Simulation summary

| formula | symmetry | system | theory | result |
|---|---|---|---|---|
| diamond (carbon) | - | Cd<sub>C</sub>, charge 0, spin 1, about C3v symmetry, nucleus: C with 3 C at 1.48 to 1.50 Å and 1 Cd at 1.92 Å, with the most spin, mean of 3 alike | HSE06 | isotropic ¹³C hyperfine coupling a 28.1 MHz; axial ¹³C hyperfine coupling b (A∥ = a + 2b) 24.3 MHz; net spin on the atom (in its Voronoi cell) 0.394 electrons; net s spin on the atom (in its PAW sphere) 0.016 electrons; net p spin on the atom (in its PAW sphere) 0.265 electrons |
| 4H-silicon carbide | P6<sub>3</sub>mc | vanadium dopant on a Si site adjacent to a missing Si atom, 4H polytype, charge -1, spin 1, on the hexagonal site of Si and the quasi-cubic site of Si, about Cs symmetry, nucleus: C with 1 V at 1.77 Å and 2 Si at 1.84 Å, 3.41 Å from the atom with the most spin | DD-PBE0 on HSE06 geometries | isotropic ¹³C hyperfine coupling a 3.00 MHz; axial ¹³C hyperfine coupling b (A∥ = a + 2b) 2.29 MHz; net spin on the atom (in its Voronoi cell) 0.050 electrons |